{"formula": "gaseous [CoBr2]2", "xc": "ωB97M(2)//PBE0-D3(BJ)", "remark": "a ground state's spin is unsure", "energy of the septet relative to the singlet [kJ/mol]": 4.0}